Crystal  System  Method  Remark  Mean bond distance of the stretching bonds [angstrom]
α-cristobalite SiO2(101) with 4.9 single silanols per nm²  band of the Si-O stretch of OH bonded to Si (mixed with the motion of the slab's own bonds; 2 modes per cell) at the reacting site after the step O-MoCl4* + SiH4 → O-MoHCl3* + SiH3Cl (earlier: MoCl5 binds at O-H and loses Cl as HCl), 1.6 nm² cell  PBEsol  the product may have lower forms  1.631